Simulation summary

* 1,2,4-triazole adsorbed on W(110), with half a layer of O in threefold hollows (2×1), intact molecule, surface coverage 0.88 nm^-2: vdW-DF2 (remark: at best metastable, as a reacted form is lower in r2SCAN+rVV10) shortest N_ads–W_surf bond distance 2.35 Å